Within PBEsol, ZrTaC2 (P4/mmm, no. 123) is found to have a V/N of 11.7 Å³/atom.